| formula | space group | system | method | remark | surface energy σ [J/m2] | experiment |
|---|---|---|---|---|---|---|
| PuOsB4 | Cmmm | (010) surface, 9.4 Å film | r2SCAN meta-GGA | not the ground state | 2.63 | - |
| KRhTe2 | P-3m1 | (10-10) surface plane, 7.1 Å film | r2SCAN meta-GGA | - | 0.48 | - |
| TaW3Mo4 | Immm | (010) surface plane, 6.7 Å film | HISS | doubtful: it includes the strain energy of another functional's geometry | 3.81 | - |
| Zr2CoGa | P21/m | (010) surface, 7.5 Å film | vdW-DF3-opt2 | doubtful: it includes the strain energy of another functional's geometry | 1.97 | - |
| SrMgZn | P-6m2 | (11-20) surface plane, 9.6 Å film | MACE-MPA-0 (machine-learned potential) | - | 0.57 | - |
| Ca2MgSe3 | Immm | (100) surface plane, 6.1 Å film | DFT-LDA | doubtful: it includes the strain energy of another functional's geometry | 1.08 | - |
| Y5Sc4In4 | I4/m | (101) surface plane, 13.2 Å film | r2SCAN+D3(BJ) | - | 1.46 | - |
| CaZnGe | P6_3/mmc | (11-20) surface plane, 8.5 Å film | HSE06 hybrid DFT | doubtful: it includes the strain energy of another functional's geometry | 1.06 | - |
| U2N2Te | I4/mmm | (101) surface plane, 3.7 Å film | SevenNet-l3i5 (machine-learned potential) | - | 0.86 | - |
| NiV2Se4 | C2/m | (010) surface plane, 8.3 Å film | HSE06 hybrid DFT | doubtful: it includes the strain energy of another functional's geometry | 0.60 | - |
| Pt4AuCu | P4/mmm | (110) surface plane, 7.8 Å film | HSE06 hybrid DFT | doubtful: it includes the strain energy of another functional's geometry | 1.76 | - |
| W4Mn | I4/m | (100) surface, 10.3 Å film | HISS | doubtful: it includes the strain energy of another functional's geometry | 3.30 | - |
| titanium | R-3m | (11-20) surface plane, 5.8 Å film | r2SCAN meta-GGA | - | 2.01 | Ti (P63/mmc): mean surface energy = 1.7 J/m² |
| MgPdAuZn | F-43m | (110) surface plane, 6.6 Å film | r2SCAN+SOC | - | 1.07 | - |
| barium tin oxide | R-3 | (11-20) surface plane, 11.4 Å film | r2SCAN+D3(BJ) | - | 0.88 | - |
| CoPTe | Pmn2_1 | (100) surface plane, 7.2 Å film | PET-OMat-S (machine-learned potential) | - | 0.90 | - |
| Fe2Ni | Cmcm | (001) surface plane, 5.1 Å film | PET-OMat-S (machine-learned potential) | - | 2.41 | - |
| GdLuO3 | Pnma | (001) surface plane, 5.6 Å film | DFT (PBEsol) | - | 1.33 | - |
| MgRhZn | I4/mmm | (001) surface, 6.8 Å film | PET-OMat-S (machine-learned potential) | - | 0.69 | - |
| LiSnBr3 | P2_1/m | (010) surface plane, 8.6 Å film | HISS | doubtful: it includes the strain energy of another functional's geometry | 0.07 | - |
| ordered Hg0.5Zn0.5Se | Cm | (010) surface plane, 8.3 Å film | HSE06 hybrid DFT | - | 0.22 | - |
| magnesium sesquicarbide | C2/m | (100) surface plane, 18.6 Å film | mBEEF | - | 1.68 | - |
| CaNi2In2 | C2/m | (010) surface, 7.9 Å film | PET-OMat-S (machine-learned potential) | - | 0.94 | - |
| full-Heusler TiPd2Sn | - | (110) surface plane, 4.5 Å film | HSE06 hybrid DFT | doubtful: it includes the strain energy of another functional's geometry | 1.34 | - |